First-principles data

| compound | case | functional | remark | reaction energy ΔEr of the pristine film with HCl, releasing H2O, per O replaced by 2 Cl (negative if favourable) [eV] |
|---|---|---|---|---|
| free-standing (110) slab of tetragonal (P42/nmc) ZrO2 with 6 cation layers | Miller indices refer to a 3.6 × 3.6 × 5.2 Å cell, 1 O per 26 Å² cell on each surface replaced by 2 Cl each | r2SCAN on r2SCAN+rVV10 geometries | not checked against measurements; the bare film is only metastable; it may have no barrier to the lower form; only metastable | -1.246 |